Calculated properties

Rb3Y3SnS8 (R-3m) by r²SCAN+rVV10 -> nearest neighbours (Sn–S) 2.61 Å, nearest neighbours (Y–S) 2.73 Å, nearest neighbours (Rb–S) 3.30 Å